Calculated properties

compound & space group & system & lab value & method & remark & result \\
\hline
Ca3VN3 & Cmcm & - & - & GGA-PBE & - & enthalpy of formation -1.1 eV/atom \\
monoclinic tetraarsenic pentasulfide & P2₁/m & - & - & r²SCAN+D4 & - & enthalpy of formation -0.2 eV/atom \\
monoclinic NaFe₂O₃ & P2 & - & - & r²SCAN+U & - & enthalpy of formation -1.6 eV/atom \\
chalcopyrite copper gallium telluride & I-42d & - & density 5.99 g/cm³ (chalcopyrite), cohesive energy 3.239 eV per atom (heat of atomization) & r²SCAN & - & D_calc 5.90 g/cm³; signed distance to the hull of all other phases (positive above) -36 meV atom⁻¹; crystal binding energy relative to isolated atoms 3.16 eV/atom \\
monoclinic CoZnAl₂ & P2₁/c & no spin & - & r²SCAN & - & volume per atom 15 Å³/atom \\
monoclinic BiOsSe & P2₁/c & - & - & r²SCAN & - & enthalpy of formation 0.0 eV/atom \\
orthorhombic ScRhGa & Pnma & - & - & r²SCAN & - & magnetic moment 0.0 μB/atom \\
N3S4Br & P21/m & - & - & r²SCAN+rVV10 & - & magnetic moment 0.0 μB/atom \\
Ti4WMoAl2 & P4/mmm & - & - & r²SCAN & - & calculated band gap 0.0 eV \\
Na2Mn2As2O7(AsO4) & P1 & - & - & r²SCAN+U & - & magnetic moment 0.0 μB/atom \\
KTi2(BO3)3 & P63/m & - & - & r²SCANh & - & volume per atom 12 Å³/atom \\
needle-like strontium hafnium selenide & Pnma & - & - & r²SCAN+D3 & - & D_calc 6.58 g/cm³; signed distance to the hull of all other phases (positive above) 3 meV atom⁻¹ \\
α-nickel(II) sulfide & - & no spin & NiS (NiAs type, P63/mmc): density 5.5 g/cm³; NiS (phase not stated): cohesive energy 189 kcal/mol & r²SCAN & - & D_calc 5.72 g/cm³; crystal binding energy relative to isolated atoms 4.15 eV/atom; DOS at EF 0.624 per eV per atom \\
hexagonal Ti₂Fe₃Al & P6₃/mmc & - & - & r²SCAN & - & volume per atom 14 Å³/atom \\
tetragonal RbHgBr₃ & P4/mmm & - & - & r²SCAN+rVV10 & - & enthalpy of formation -1.1 eV/atom \\
Rb3ScBr4Cl2 & C2/c & - & - & GGA-PBE & - & enthalpy of formation -1.9 eV/atom \\
rhombohedral MgAlZrN₃ & R3m & - & - & r²SCAN & - & D_calc 4.52 g/cm³; signed distance to the hull of all other phases (positive above) 105 meV atom⁻¹; crystal binding energy relative to isolated atoms 5.74 eV/atom \\
orthorhombic beryllium carbonate & Ama2 & gap: HSE06, wavelength: 589, thickness: 500 & - & r²SCAN with independent particles and HSE06's gap, where absorption reaches 1 per μm & by direct transitions alone, 0.24 eV above the indirect gap & photon energy at α = 1 × 10⁴ cm⁻¹ 8.06 eV \\
rhombohedral LuInN₂ & R-3m & gap: HSE06, wavelength: 589, thickness: 500 & - & r²SCAN with independent particles and HSE06's gap & - & ion-clamped dielectric constant within the independent-particle approximation (IPA) 7.10 \\
BiCr2O6 & P-31m & - & - & r²SCAN+U & - & calculated band gap 0.0 eV \\
hexagonal Y₄Zn₂Bi₃ & P6₃/mmc & - & - & r²SCAN & - & magnetic moment 0.1 μB/atom \\
monoclinic NiTeSe & C2/m & - & - & r²SCAN & - & volume per atom 21 Å³/atom \\
tetragonal LiRuWO₆ & P-42₁m & - & - & r²SCAN+U & - & maximum atomic magnetic moment μ_max 1.30 Bohr magnetons; μ_0M_s 0.00 T; energy advantage of parallel spin alignment over the best alternative arrangement -231.3 meV per magnetic atom \\
rhombohedral Si₂BON₃ & R-3c & - & - & r²SCAN & - & magnetic moment 0.0 μB/atom \\
IrGe3BAs4 & P1 & - & - & HSE & - & calculated minimum direct band gap 1.78 eV \\
tetragonal RbMnBiTe & I4/mmm & - & - & r²SCAN & - & volume per atom 35 Å³/atom \\
tetragonal LiBeAs & P4/nmm & - & - & HSEsol & - & calculated band gap 1.5 eV \\
Au2TcBr6 & I4/m & - & - & r²SCAN+rVV10 & - & magnetic moment 0.0 μB/atom \\
H2SiO & P21/m & - & - & r²SCAN+D4 & - & volume per atom 13 Å³/atom \\
TiVN & Pnma & - & - & r²SCAN & - & enthalpy of formation -1.3 eV/atom \\
PdICl & P3m1 & - & - & r²SCAN+rVV10 & - & D_calc 5.20 g/cm³; signed distance to the hull of all other phases (positive above) 47 meV atom⁻¹; crystal binding energy relative to isolated atoms 2.85 eV/atom \\
tetragonal Li₄AgI₅ & I-4 & - & - & HSE & - & calculated minimum direct band gap 4.61 eV \\